Calculated properties

When polar o-ZrO2 with 6.25% of the cations replaced by Er and 1.56% of the O sites left vacant as compensation ((111) film, +2% biaxial strain, Zr30Er2O63 SQS cell, homogeneous polarization switching via the tetragonal phase) is calculated with r2SCAN+rVV10, the mean travel of the anions relative to the cations is 0.477 Å and the effective charge of an anion over its travel is -1.96 e.
When polar orthorhombic (Pca21) Hf0.5Zr0.5O2 with Ti on 12.5% of the cation sites ((001) film, -2% biaxial strain, Hf14Zr14Ti4O64 SQS cell, homogeneous polarization switching via the tetragonal phase) is calculated with r2SCAN+rVV10, the mean travel of the anions relative to the cations is 0.613 Å and the effective charge of an anion over its travel is -2.04 e.
When polar o-HfO2 with 6.25% of the cations replaced by Gd and 1.56% of the O sites left vacant as compensation ((111) film, 0% biaxial strain, Hf30Gd2O63 SQS cell, homogeneous polarization switching via Pbcm with O crossing the cation planes) is calculated with r2SCAN+rVV10, the mean travel of the anions relative to the cations is 0.700 Å and the effective charge of an anion over its travel is -2.04 e.
We ran r2SCAN+rVV10 on orthorhombic Pca2₁ Hf0.5Zr0.5O2 ((011) film, +2% biaxial strain, Hf16Zr16O64 SQS cell, homogeneous polarization switching via Pbcm with O crossing the cation planes) and found that its mean travel of the anions relative to the cations is 0.737 Å and its effective charge of an anion over its travel is -2.05 e.
When polar orthorhombic (Pca21) Hf0.5Zr0.5O2 with Sr on 3.12% of the cation sites and compensating vacancies on 1.56% of the O sites ((001) film at +3% biaxial strain, one quasi-random Zr16Hf15SrO63 cell, uniform polarization reversal with the polar and spacer layers swapping roles) is calculated with r2SCAN+rVV10, the mean travel of the anions relative to the cations is 0.450 Å and the effective charge of an anion over its travel is -1.82 e.
When wurtzite AlN alloyed with B and La at 8.33% and 8.33% of the cation sites, respectively (zero stress, single Al40B4La4N48 SQS, homogeneous polarization switching via the nonpolar h-BN-like phase) is calculated with r2SCAN+rVV10, the mean travel of the anions relative to the cations is 1.175 Å and the effective charge of an anion over its travel is -2.96 e.
When polar o-ZrO2 with 6.25% of the cations replaced by Lu and 1.56% of the O sites left vacant as compensation (biaxially strained (0%) (111) film, single Zr30Lu2O63 SQS, coherent polarization reversal by exchange of the polar and nonpolar spacer layers) is calculated with r2SCAN+rVV10, the mean travel of the anions relative to the cations is 0.534 Å and the effective charge of an anion over its travel is -1.97 e.
We ran r2SCAN+rVV10 on wurtzite ZnO with Li on 8.33% of the cation sites and B on 8.33% of the cation sites (stress-free, one quasi-random Zn40Li4B4O48 cell, uniform polarization reversal through the layered hexagonal structure) and found that its mean travel of the anions relative to the cations is 1.236 Å and its effective charge of an anion over its travel is -2.02 e.
When wurtzite GaN alloyed with Be and Si at 16.7% and 16.7% of the cation sites, respectively (zero stress, single Ga32Be8Si8N48 SQS, homogeneous polarization switching via the nonpolar h-BN-like phase) is calculated with r2SCAN+rVV10, the mean travel of the anions relative to the cations is 1.236 Å and the effective charge of an anion over its travel is -2.97 e.
When wurtzite GaN alloyed with Zn and Ti at 8.33% and 8.33% of the cation sites, respectively ((0001) film, +2% biaxial strain, Ga40Zn4Ti4N48 SQS cell, homogeneous polarization switching via the h-BN-like structure) is calculated with r2SCAN+rVV10, the mean travel of the anions relative to the cations is 1.186 Å and the effective charge of an anion over its travel is -3.07 e.
We ran r2SCAN+rVV10 on polar orthorhombic (Pca21) ZrO2 with Al on 6.25% of the cation sites and compensating vacancies on 1.56% of the O sites, with the dopants filling adjacent cation planes in turn, normal to the polar phase's c axis (stress-free, Zr30Al2O63 cell, uniform polarization reversal with oxygen crossing the cation planes, through Pbcm) and found that its mean travel of the anions relative to the cations is 0.747 Å and its effective charge of an anion over its travel is -2.00 e.
When polar orthorhombic (Pca21) Hf0.5Zr0.5O2 with Y on 6.25% of the cation sites and W on 3.12% of the cation sites (stress-free, one quasi-random Zr15Hf14Y2WO64 cell, uniform polarization reversal with the polar and spacer layers swapping roles) is calculated with r2SCAN+rVV10, the mean travel of the anions relative to the cations is 0.569 Å and the effective charge of an anion over its travel is -1.96 e.
We ran r2SCAN+rVV10 on orthorhombic Pca2₁ ZrO2 ((011) film, ε_biax = 0%, homogeneous ferroelectric switching, oxygen-crossing path, Pbcm intermediate structure) and found that its mean travel of the anions relative to the cations is 0.694 Å and its effective charge of an anion over its travel is -2.02 e.
We ran r2SCAN+rVV10 on polar orthorhombic (Pca21) ZrO2 with C on 3.12% of the anion sites and compensating vacancies on 3.12% of the O sites (stress-free Zr32C2O60 supercell, uniform polarization switching with interchange of the polar and nonpolar layers) and found that its mean travel of the anions relative to the cations is 0.479 Å and its effective charge of an anion over its travel is -2.04 e.
We ran r2SCAN+rVV10 on wurtzite AlN with Mg on 16.7% of the cation sites and Hf on 16.7% of the cation sites ((0001) film at +2% biaxial strain, one quasi-random Al32Mg8Hf8N48 cell, uniform polarization reversal through the layered hexagonal structure) and found that its mean travel of the anions relative to the cations is 0.974 Å and its effective charge of an anion over its travel is -3.06 e.
We ran r2SCAN+rVV10 on wurtzite AlN with Sr on 8.33% of the cation sites and Ti on 8.33% of the cation sites (stress-free, one quasi-random Al40Sr4Ti4N48 cell, uniform polarization reversal through the layered hexagonal structure) and found that its mean travel of the anions relative to the cations is 1.177 Å and its effective charge of an anion over its travel is -3.00 e.